crystal, space group, case, method, remark, conduction band minimum below the vacuum level [eV]
monoclinic CoMnO4, C2/m, "ultrathin sheet, 2 layers", HISS, doubtful: this k-mesh is coarse for a metal, 6.81
(0 1 0) monoclinic BiCd2Ag3O6 surface, C2/m, 10.1 Å film, HSE, doubtful: this k-mesh is coarse for a metal, 4.70
(1 0 0) tetragonal Ag2MgGeSe4 surface, I-4, 14.8 Å film, DFT-LDA, -, 5.30
(11-20) trigonal AlSrSiH surface, P3m1, 12.6 Å film, r2SCAN+D3(BJ), -, 3.33
(0 1 0) monoclinic Zn4HgSeTe4 surface, Cm, 8.6 Å film, r²SCAN, -, 3.58
PbGe2F6, C2/m, "(010) surface, 10.4 Å film", HISS+SOC, -, 2.21
(0 1 0) orthorhombic SnSeTe surface, Pnma, 8.1 Å film, r²SCAN, -, 4.50
monoclinic potassium tetrafluoropalladate(II), C2/m, "(1 1 0) surface, 10.0 Å film", MS1, -, 1.92
ZnMoF6, R-3, "(11-20) surface, 5.2 Å film", r²SCAN, -, 4.56
RbMgSb, P4/nmm, "(100) surface, 12.1 Å film", r²SCAN, -, 2.32
(0 0 1) orthorhombic cesium tetrabromogallate surface, Pnma, 10.0 Å film, AM05, -, 3.38
Ga5P4Sb, I-4, "(100) surface, 17.6 Å film", HSE12s+SOC, -, 3.37